Simulation summary

Compound, Symmetry, Theory, Energy per atom referenced to the Pbam structure [meV atom⁻¹]
PbZrO3, No. 38, DFT (PBEsol), 10.54